Si(001)-(2×1):Cl surface, band of the symmetric Si-Cl stretch of Cl bonded to Si (mixed with the Ge-Si stretch of Si bonded to three Cl and Ge; skeletal bend at Si bonded to three Cl and Ge; one mode per cell) at the reacting site after the step SiCl2(g) + Cl* → SiCl3* (at a surface Ge atom next to Ge), cell area 2.4 nm²; r²SCAN+rVV10 (remark: the product may have lower forms); ν̃_harm 510 1/cm
hydroxylated monoclinic HfO2(-111) slab carrying 2.3 bridging and 2.3 terminal OH groups per square nanometer, band of the bend of OH bonded to two Hf (the 2nd highest in wavenumber of 3 such; one mode per cell) at the reacting site after the step O-H* + MoO2Cl2 → O-MoO2Cl* + HCl, cell area 1.3 nm²; r²SCAN+rVV10 (remark: such values missed their lab check in r2SCAN+rVV10; the product may have lower forms); ν̃_harm 883 1/cm; harmonic wavenumber after deuteration (H → D) 646 1/cm
α-cristobalite SiO2(101) with 4.9 single silanols per nm², band of the antisymmetric deformation of CH3 bonded to O (2 modes per cell) at the reacting site after the step O-H* + Si(nPr)(OMe)3 → O-Si(nPr)(OMe)2* + MeOH, 1.6 nm² cell; rev-vdW-DF2 (remark: such values missed their lab check in r2SCAN+rVV10; the product may have lower forms); intensity-weighted band centre (harmonic) 1448 1/cm
beta-N4Si3, C-for-Si substitution, charge +1, Cs symmetry, local vibrational mode: the highest of 2, mainly a stretch of N-C; RPBE at r²SCAN's lattice; ν_harm 1262 1/cm